Formula & Space group & System & Theory & Remark & Conduction-band effective mass [mₑ] & experimental value \\
\hline
YInGeSiO$_7$ & #1 & +2% biaxial strain in the (001) plane, other dimensions held & PBE & - & 0.40 & - \\
Ca$_2$HfSnO$_6$ & #12 & - & LDA & - & 0.53 & - \\
ordered Hf$_{0.5}$Ti$_{0.5}$S$_2$ & #156 & - & r²SCAN+rVV10 & - & 1.01 & - \\
CdZnSn2O6 & R3 & - & PBE+D3 & - & 0.15 & - \\
ordered In$_{0.5}$Al$_{0.5}$P & #156 & - & PBE & doubtful & 0.14 & - \\
YScInN$_3$ & #12 & at 8 GPa & PBEsol & - & 0.39 & - \\
ordered MoS$_{0.5}$Se$_{1.5}$ & - & nanosheet, -1.5% biaxial strain in its plane & PBEsol & doubtful & 0.91 & - \\
Na$_2$TaNbO$_6$ & #148 & - & LDA & doubtful & 0.46 & - \\
Al$_3$P$_2$As & #44 & - & PBEsol & doubtful & 0.31 & - \\
Rb2AgSbCl6 & Fm-3m & +2.4% biaxial strain in the (111) plane & LDA & - & 0.35 & - \\
NaCO2 & P2_1/c & +1% [010] uniaxial strain & WC & - & 2.79 & - \\
Pb$_2$Hg$_3$S$_4$Se & #44 & - & PBE & - & 0.39 & - \\
LuSi$_2$TaO$_8$ & #82 & +2.4% biaxial strain in the (001) plane, other dimensions held & PBE & doubtful: the k-points may have missed a band edge, or a crossing of bands & 4.48 & - \\
SnSc$_2$Te$_4$ & #166 & on the lattice of GeSc2Te4 & rVV10 & doubtful: the gap is so narrow that the bands may be inverted & 1.02 & - \\
Cs$_2$PNO$_6$ & #6 & +2% biaxial strain in the (100) plane & WC & - & 1.06 & - \\
Cd$_2$PbSSe$_2$ & #119 & on the lattice of Cd2HgSSe2 & LDA & - & 0.25 & - \\
3C-SiC & F-43m & +1.5% biaxial strain in the (111) plane & PBE+D3 & - & 0.30 & unstrained SiC (zincblende, F-43m): electron mass 0.31 m_e \\
ordered Sn$_{0.5}$Si$_{0.5}$O$_2$ & #3 & - & PBEsol & - & 0.46 & - \\
CsAu3O2 & P-3m1 & - & r²SCAN & - & 1.33 & - \\
In6Ga2Se5S3 & Pm & -1.6% biaxial strain in the (001) plane & PBE+D3(BJ) & - & 0.13 & - \\
ordered Mg$_{0.75}$Zn$_{0.25}$Se & #156 & - & PBEsol & - & 0.16 & - \\
Tl$_2$Na$_3$Ag$_3$Se$_4$ & #8 & - & AM05 & - & 0.58 & - \\
NaKGeF$_6$ & #216 & - & r²SCAN & - & 0.68 & - \\
Cu2InGaO4 & C2/m & +2% uniaxial strain along [001] & LDA & - & 0.46 & - \\